Within rSCAN, tetragonal MgTaSb (P4/nmm) is found to have a density of states within about 0.2 eV of the Fermi energy of 0.625 states/eV per atom.

tetragonal Sn4Pb (I4/m) was studied in r²SCAN+rVV10 (remark: doubtful), where its density of states within about 0.2 eV of the Fermi energy equals 0.461 states/eV per atom.

hexagonal ZrNiSi (P63mc) was studied in DFT-LDA, where its density of states within about 0.2 eV of the Fermi energy equals 0.255 states/eV per atom.

Within DFT-LDA, tetragonal MoNb2CN2 (I4/mmm) is found to have a density of states within about 0.2 eV of the Fermi energy of 0.560 states/eV per atom.

NbPt2 (Immm) (+0.8% biaxial strain in the (001) plane) was studied in rVV10, where its density of states within about 0.2 eV of the Fermi energy equals 0.628 states/eV per atom, its Fermi velocity averaged over the Fermi surface equals 5.543 10⁵ m/s, its E(ε) − E(0) equals 2.679 meV per atom and its mean in-plane stress σ_∥ (positive = tensile) equals 3.276 GPa.

trigonal HfTi5C3 (P31m) was studied in TPSS, where its density of states within about 0.2 eV of the Fermi energy equals 0.749 states/eV per atom.

SrCaRh4Sn4 (Cmmm) was studied in GGA-PBEsol, where its density of states within about 0.2 eV of the Fermi energy equals 0.400 states/eV per atom.

Within HSE03, tetragonal Ba2GaAl7 (P-4m2) (remark: doubtful) is found to have a density of states within about 0.2 eV of the Fermi energy of 0.184 states/eV per atom.

Within MN15-L, Zn7P (Fm-3m) (on the lattice of Cu7P) is found to have a density of states within about 0.2 eV of the Fermi energy of 0.252 states/eV per atom.

Within r²SCAN, cubic CdRhNiHg (F-43m) is found to have a density of states within about 0.2 eV of the Fermi energy of 0.297 states/eV per atom and a Fermi velocity averaged over the Fermi surface of 6.096 10⁵ m/s.

AgCu5 (P4/mmm) (at 10 GPa) was studied in HSE, where its density of states within about 0.2 eV of the Fermi energy equals 0.222 states/eV per atom.

tetragonal MgAl (P4/mmm) was studied in GGA-PBEsol, where its density of states within about 0.2 eV of the Fermi energy equals 0.402 states/eV per atom and its Fermi velocity averaged over the Fermi surface equals 11.76 10⁵ m/s.